First-principles data

Calculations on Cd2SSe (P3m1) (+1% biaxial strain in the (0001) plane) with DFT-PBEsol yield a strain perpendicular to the (0001) plane of -0.904 %. Calculations on rhombohedral Li₂GeTeO₆ (R3) (biaxially strained by +1% in the (0001) plane) with DFT-PBE yield a strain perpendicular to the (0001) plane of -0.586 %.